{"formula": "BH3(a) → BH2(a) + H(a) on the Ru(0001) surface with a preadsorbed chlorine density of 5.9 atoms/nm²", "case": "A = 1.02 nm²", "xc": "r2SCAN+rVV10//rev-vdW-DF2", "remark": "not checked against measurements", "reaction energy at infinite separation of the adsorbed species [eV]": -0.34}
{"formula": "amorphous SiO2 with 4.1 OH per nm²", "case": "reaction C2H3O2* + H2O → AcOH + OH* at a full inhibitor layer of acetic acid (bound by AcOH + OH* → C2H3O2* + H2O; 3.4 per nm²), 1.45 nm² cell", "xc": "rev-vdW-DF2//r2SCAN+rVV10", "remark": "r2SCAN+rVV10 missed its lab check on layers' densities and losses; one patch of a glass that a learned potential made; the slab has a lower form", "reaction energy before product desorption, relative to the separated reactants [eV]": -0.47, "ΔE, separated reactants → separated products [eV]": 0.10, "energy of desorption of the volatile product [eV]": 0.57}
{"formula": "H-transfer step from adsorbed CH2C(CH)CH2 to the Mo(111) surface, CH2C(CH)CH2* → CH2C(C)CH2* + H*", "xc": "r2SCAN+rVV10//rev-vdW-DF2", "remark": "not checked against measurements", "reaction energy at infinite separation of the adsorbed species [eV]": -0.56}
{"formula": "EtCp(ads) → cyclo[C(CHCH3)CHCHCHCH](ads) + H(ads) on Ir(211)", "xc": "optB88-vdW//rev-vdW-DF2", "remark": "not checked against measurements", "reaction energy at infinite separation of the adsorbed species [eV]": -0.46}